boron nitride (space group Imm2, #44) by a learned potential, quasi-harmonic to first order, on a structure that the potential relaxed and DFT didn't => mean linear thermal expansivity at 300 K calculated with a machine-learned force field (MLFF) -0.6 ppm/°C, average linear CTE (300–1000 K, MLIP) 1.0 ppm/°C, average Grüneisen parameter at 300 K from a machine-learning potential -0.15, MLIP-predicted isochoric thermal pressure coefficient at 300 K -0.22 MPa/K, MLIP-predicted coefficient of thermal expansion αa at 300 K -2.4 ppm/°C, linear thermal expansion coefficient along the b axis at 300 K from a machine-learned potential -1.5 ppm/°C; vs measured: BN (hexagonal): linear thermal expansion coefficient 1.2 10⁻⁶/K (in the basal plane, 298 K, pyrolytic (CVD), turbostratic); BN (phase not stated): linear thermal expansion coefficient 0.75 10⁻⁶/K (ceramic, 293 to 1273 K, hot-pressed, perpendicular to pressing direction)
As1 O6 Pt1 Y1 (space group P312, #149) by a learned potential, quasi-harmonic to first order, on a structure that the potential relaxed and DFT didn't => mean linear thermal expansivity at 300 K calculated with a machine-learned force field (MLFF) 3.4 ppm/°C, average linear CTE (300–1000 K, MLIP) 4.7 ppm/°C, average Grüneisen parameter at 300 K from a machine-learning potential 0.72, MLIP-predicted isochoric thermal pressure coefficient at 300 K 1.78 MPa/K, MLIP-predicted coefficient of thermal expansion αa at 300 K 3.1 ppm/°C, linear thermal expansion coefficient along the b axis at 300 K from a machine-learned potential 3.1 ppm/°C
La4Mo6O19 (space group I23) by a learned potential, quasi-harmonic to first order, on a structure that the potential relaxed and DFT didn't => mean linear thermal expansivity at 300 K calculated with a machine-learned force field (MLFF) 9.0 ppm/°C, average linear CTE (300–1000 K, MLIP) 10.2 ppm/°C, average Grüneisen parameter at 300 K from a machine-learning potential 1.33, MLIP-predicted isochoric thermal pressure coefficient at 300 K 3.44 MPa/K, MLIP-predicted coefficient of thermal expansion αa at 300 K 9.0 ppm/°C, linear thermal expansion coefficient along the b axis at 300 K from a machine-learned potential 9.0 ppm/°C
α-boron oxide (space group P3121, #152) by a learned potential, quasi-harmonic to first order, on a structure that the potential relaxed and DFT didn't => mean linear thermal expansivity at 300 K calculated with a machine-learned force field (MLFF) 12.7 ppm/°C, average Grüneisen parameter at 300 K from a machine-learning potential 0.78, MLIP-predicted isochoric thermal pressure coefficient at 300 K 1.78 MPa/K, MLIP-predicted coefficient of thermal expansion αa at 300 K 3.5 ppm/°C, linear thermal expansion coefficient along the b axis at 300 K from a machine-learned potential 3.5 ppm/°C, axial thermal expansivity (1/c)(dc/dT) at 300 K from an ML potential 31.1 ppm/°C; vs measured: B2O3 (amorphous): linear thermal expansion coefficient 15 10⁻⁶/K (glass), Grüneisen parameter 0.35 (293 K), linear thermal expansion coefficient 15.5 10⁻⁶/K (298 K); B2O3 (amorphous, boron oxide glass): linear thermal expansion coefficient 15 10⁻⁶/K (273 to 373 K)
RuPdAs6 (space group Pn-3) by a learned potential, quasi-harmonic to first order, on a structure that the potential relaxed and DFT didn't => mean linear thermal expansivity at 300 K calculated with a machine-learned force field (MLFF) 6.7 ppm/°C, average linear CTE (300–1000 K, MLIP) 7.2 ppm/°C, average Grüneisen parameter at 300 K from a machine-learning potential 1.29, MLIP-predicted isochoric thermal pressure coefficient at 300 K 2.56 MPa/K, MLIP-predicted coefficient of thermal expansion αa at 300 K 6.7 ppm/°C, linear thermal expansion coefficient along the b axis at 300 K from a machine-learned potential 6.7 ppm/°C
Ir2 Si3 Te3 (space group R-3, #148) by a learned potential, quasi-harmonic to first order, on a structure that the potential relaxed and DFT didn't => mean linear thermal expansivity at 300 K calculated with a machine-learned force field (MLFF) 6.4 ppm/°C, average linear CTE (300–1000 K, MLIP) 6.9 ppm/°C, average Grüneisen parameter at 300 K from a machine-learning potential 1.35, MLIP-predicted isochoric thermal pressure coefficient at 300 K 2.37 MPa/K, MLIP-predicted coefficient of thermal expansion αa at 300 K 6.3 ppm/°C, linear thermal expansion coefficient along the b axis at 300 K from a machine-learned potential 6.3 ppm/°C
ScAl3Se6 (space group P622) by a learned potential, quasi-harmonic to first order, on a structure that the potential relaxed and DFT didn't => mean linear thermal expansivity at 300 K calculated with a machine-learned force field (MLFF) 11.9 ppm/°C, average linear CTE (300–1000 K, MLIP) 12.5 ppm/°C, average Grüneisen parameter at 300 K from a machine-learning potential 0.46, MLIP-predicted isochoric thermal pressure coefficient at 300 K 0.53 MPa/K, MLIP-predicted coefficient of thermal expansion αa at 300 K 14.5 ppm/°C, linear thermal expansion coefficient along the b axis at 300 K from a machine-learned potential 14.5 ppm/°C
Ga3 Ge1 Mg3 Ni8 Zr1 (space group Pm-3m, #221) by a learned potential, quasi-harmonic to first order, on a structure that the potential relaxed and DFT didn't => mean linear thermal expansivity at 300 K calculated with a machine-learned force field (MLFF) 15.7 ppm/°C, average linear CTE (300–1000 K, MLIP) 16.3 ppm/°C, average Grüneisen parameter at 300 K from a machine-learning potential 2.14, MLIP-predicted isochoric thermal pressure coefficient at 300 K 6.32 MPa/K, MLIP-predicted coefficient of thermal expansion αa at 300 K 15.7 ppm/°C, linear thermal expansion coefficient along the b axis at 300 K from a machine-learned potential 15.7 ppm/°C